{"formula": "YIn3Al8Sb12", "sg": "P1", "xc": "HSEsol", "formation energy [eV/atom]": -0.26}
{"formula": "Ga2Sr3O6", "sg": "R3", "xc": "r2SCAN", "formation energy [eV/atom]": -2.63}